Compound; System; Functional; Remark; Core-level Rh 3d5/2 binding energy (from the Fermi level, calibrated to one measured line) [eV]; Core-level Rh 3d5/2 binding-energy shift (relative to the substrate's own line) [eV]; Initial-state part of the Rh 3d5/2 shift (relative to the substrate's own line) [eV]; Final-state (screening) part of the Rh 3d5/2 shift (relative to the substrate's own line) [eV]
adsorbate-free Rh (111) facet; "surface Rh atom (bonded to 9 Rh, and to Cl of the adsorbate; 0.1 Å above the adsorbate-free surface's top heavy atom; one of 3 alike) beside intact adsorbed BCl3, adsorbate coverage of 1.01 per nm²"; r2SCAN ΔSCF on r2SCAN+rVV10 geometries; "its lab check passed, but had no case like this; at best metastable, as a reacted form is lower"; 306.86; -0.36; -0.43; 0.07